{"formula": "Rb2ZrBr6", "case": "(111)-oriented film, about 12 Å thick (on the ordered crystal's own axes), with K for the outermost Rb", "xc": "PBEsol+SOC", "CBM depth below vacuum [eV]": 3.69}